Computed values

r2SCAN+D3(BJ) run on TaNb3Se8 (R-3m, No. 166) finished: density of states within about 0.4 eV of the Fermi level = 0.519 states/eV per atom, highest zone-centre vibration of the computed cell = 304.6 cm⁻¹, energy of mixing from TaSe2 and NbSe2 in the R-3m structure = -1.728 meV/atom
PET-OMat-S (machine-learned potential) run on K2CaZnSTe2 (Cm, No. 8) finished: lowest optical phonon at the zone centre (negative if imaginary) = 58.15 cm⁻¹
r²SCAN run on Ti2CrMn2Fe (C2/m, No. 12) (remark: doubtful) finished: magnetic moment = 0.57 μB per atom
r2SCAN+D3(BJ) run on rhombohedral selenium (R-3, No. 148), at 8 GPa (remark: without LO-TO splitting) finished: highest zone-center phonon = 227 cm⁻¹; vs expt.: Se (trigonal selenium, P3121) at ambient pressure: highest zone-centre phonon = 237 cm⁻¹ (single crystal, A1, Raman)